DFT results

With PBEsol, we obtain for Cd₃O₂S (space group Cc) a GH of 15.77 GPa, an isotropic Young's modulus in the Voigt–Reuss–Hill (VRH) scheme of 44.61 GPa, a Poisson's ratio (Voigt–Reuss–Hill average) of 0.414, an aggregate compressional wave velocity VP of 4.238 km/s, a transverse sound velocity vt of the polycrystalline aggregate of 1.620 km/s and a Debye characteristic temperature from elastic data of 206.9 K.

With PBEsol, we obtain for the (100) surface of Li2PbGeSe4 (space group I-42m) (3.4 Å film) a surface formation energy of 0.36 J/m².

With HSE06, we obtain for a neutral lead vacancy defect (site 4 of 4) in Pb₄S₆SeSn₃ (space group Cm) (42-atom supercell, referenced to the pure elements) (remark: doubtful: it includes the strain energy of another functional's geometry) a formation energy of 1.51 eV.

With PBEsol, we obtain for HfPtZn (space group Cmcm) a formation energy of -0.85 eV per atom.

With r2SCAN+D3(BJ), we obtain for the (001) surface of IrIn2O6 (space group Pnnm) (8.7 Å film) a surface formation energy of 1.66 J/m².

With HISS+SOC, we obtain for IrLaNi₂ (112̄0) (space group R3m) (8.4 Å slab) a computed electronic band gap of 0.00 eV.

Calculations on BaLaSi₂ (space group P2₁/m) with r2SCAN+SOC yield a density of electronic states g(E) within roughly 0.4 eV on either side of the Fermi level of 0.652 states/eV per atom.

Calculations on S₄VZr (space group Pc) with PBEsol yield a magnetic moment per atom of 0.17 μB/atom.